First-principles data

Q: What does r²SCAN give for Ag2Te2Se in C2/m (-3% biaxial strain in the (001) plane)?
A: The density of states within about 0.2 eV of the Fermi level is 0.480 states/eV per atom and the mean in-plane stress, positive in tension is -1.603 GPa.

Q: What does r²SCAN give for Y<sub>4</sub>CoNi<sub>3</sub>Sn<sub>2</sub> in Cm, No. 8 (ε<sub>biax</sub> = -1.5% in the (010) plane)?
A: The density of states within about 0.2 eV of the Fermi level is 0.672 states/eV per atom, the energy relative to the unstrained cell is 4.102 meV/atom and the mean in-plane stress, positive in tension is -2.198 GPa.

Task: estimate the r²SCAN result for Ta5Sn2C3 in R-3m.
Answer: density of states within about 0.2 eV of the Fermi level 0.440 states/eV per atom

Task: estimate the r²SCAN result for Lu2WMo in P4mm.
Answer: density of states within about 0.2 eV of the Fermi level 0.700 states/eV per atom and mean Fermi velocity 3.769 10⁵ m/s

Q: What does SCAN give for vanadium in Im-3m, No. 229?
A: The density of states within about 0.2 eV of the Fermi level is 1.737 states/eV per atom and the mean Fermi velocity is 4.047 10⁵ m/s.

Q: What does vdW-DF-cx give for TiPdCuIn in F-43m?
A: The density of states within about 0.2 eV of the Fermi level is 0.506 states/eV per atom and the mean Fermi velocity is 3.385 10⁵ m/s.

Q: What does r²SCAN give for Ag7In in Pmmm?
A: The density of states within about 0.2 eV of the Fermi level is 0.250 states/eV per atom.

Q: What does MVS give for Ni<sub>2</sub>AuIn<sub>2</sub> in P3m1, No. 156 (under 4 GPa pressure)?
A: The density of states within about 0.2 eV of the Fermi level is 0.499 states/eV per atom.